Calculated properties

RPBE on rescaled rev-vdW-DF2 geometries gives Ge substituted for one Si atom 0.3 Å below the Si-terminated C49-TiSi2(021) surface (axes a < c < b) (remark: the same calculation in rev-vdW-DF2 missed its lab check on pure metals; the real surface would probably be partly covered by its own adatoms) a substitution energy (Ge taken from solid Ge, Si returned to solid Si) of -0.31 eV and a segregation energy (from the like site 5.1 Å deep, negative if this site is favored) of -0.66 eV.